DFT results

When Zr2Pd2In (space group P4/mbm, tetragonal) is calculated with r2SCAN, the bulk modulus is 139 GPa.